With HISS+SOC, we obtain for a (110)-oriented surface of MoW2Ta (F-43m, cubic) (thickness t = 4.5 Å) (remark: doubtful) a near-Fermi-level density of states (DOS, window half-width ≈ 0.2 eV) of 0.576 states/eV per atom.
Calculations on Bi-site As in Bi2Ni (Pa-3, cubic) (1-in-16 replacement) with r2SCAN+SOC yield a near-Fermi-level density of states (DOS, window half-width ≈ 0.4 eV) of 0.517 states/eV per atom.
Calculations on a (010)-oriented surface of BiCuSrS3 (P2_1/m, monoclinic) (thickness t = 3.9 Å) with vdW-DF2 yield a calculated lowest direct bandgap of 1.434 eV.
With HSE06, we obtain for a (100)-oriented surface of GaInTe3 (C2, monoclinic) (thickness t = 6.4 Å) a nearest-neighbor distance averaged over all atoms of 2.645 angstrom, a film thickness measured between the outermost atomic centers of 5.665 angstrom and a closest atom–atom distance of 2.574 angstrom.
With r2SCAN, we obtain for Zn-site Ga (next to 1 Se and 3 Te) in Zn3HgSeTe3 (Amm2, orthorhombic) (1-in-12 replacement) an a-axis length of 4.330 angstrom, a cell parameter along the b axis of 8.722 angstrom, a cell length c of 12.29 angstrom, a ⟨dNN⟩ (dopant site, 4-fold coordination) of 2.692 angstrom and a relative change in volume per atom of 0.980 %.
With PBEsol+DMFT, we obtain for Fe5Mn3 (R-3m, rhombohedral) (remark: not the ground state) a largest long-lived d-shell local moment in the paramagnetic state of 0.631 μB and a maximum equal-time d-shell moment of 2.093 μB.
With r2SCAN, we obtain for a (100)-oriented surface of Pd2LuSi (Pnma, orthorhombic) (thickness t = 7.1 Å) an E_vac − EF of 4.58 eV.
With AM05, we obtain for a (100)-oriented surface of TiCsSeS2 (P-1, triclinic) (thickness t = 16.1 Å) (remark: doubtful: it includes the strain energy of another functional's geometry) a surface energy γ of 0.26 J m⁻².